Computed values

DFT (PBEsol) gives LiFeBr₄ (I4̄, no. 82) a Debye temperature derived from elastic moduli of 101.9 K. hybrid DFT (HSE06) gives Cu₂Sb (P6₃/mmc, no. 194) a calculated energy gap of 0.00 eV. Experiment gives Cu2Sb (P4/nmm) a band gap of 0 eV (a metal, no gap). PET-MAD-S 1.6 (machine-learned potential) predicts that BaRaCaWO6 (F-43m) (remark: without LO-TO splitting) has a highest phonon wavenumber at q = 0 (without LO–TO splitting) of 787 cm⁻¹. PET-OMat-S (machine-learned potential) gives VReP₂ (P3̄m1, no. 164) (remark: without LO-TO splitting) a highest phonon wavenumber at q = 0 (without LO–TO splitting) of 437 cm⁻¹. SG4 predicts that Ta₅Ni (P2/m, no. 10) has an average DOS within approximately ±0.4 eV of the Fermi level of 1.005 states/eV per atom. vdW-DF2 gives O1-NiO₂ (P3̄m1, no. 164) (remark: doubtful: it relaxed to a cell whose proportions differ from the given one's by over 8%; without LO-TO splitting) a highest phonon wavenumber at q = 0 (without LO–TO splitting) of 594 cm⁻¹. HSE03 gives CdZn₃SeTe₃ (Amm2, no. 38) an effective mass of electrons of 0.12 m_e. PBEsol+SOC gives NbRhSb (F4̄3m, no. 216) a magnetic moment per atom of 0.00 μB/atom. LAK predicts that Ti2WMoC4 (P2/m) (remark: doubtful: it includes the strain energy of another functional's geometry) has a formation energy from the elements of -0.47 eV atom⁻¹. MACE-MPA-0+D3(BJ) (machine-learned potential) predicts that Ca2O2BrCl (C2/m) has a GH of 16.32 GPa, an aggregate Young's modulus Y (VRH) of 41.18 GPa, a largest normal-mode wavenumber at the simulation cell's Brillouin-zone center of 953.0 cm⁻¹, a ΔH_mix relative to CaOCl (C2/m) and CaOBr (C2/m) of -0.091 meV per atom and a VRH Poisson's ratio of 0.262. WC gives Co₂LiSn (Fm3̄m, no. 225) a calculated energy gap of 0.00 eV. DFT (LDA) gives MoAu₆Al (P4/mmm, no. 123) (remark: not the ground state) a magnetic moment per atom of 0.11 μB/atom.